DFT results

Q: What does PBEsol+SOC give for rocksalt CsCl (Fm-3m) (under biaxial strain of -1% in the (001) plane)?
A: The E(ε) − E(0) is 1.283 meV atom⁻¹ and the mean biaxial stress (tension positive) is -0.416 GPa.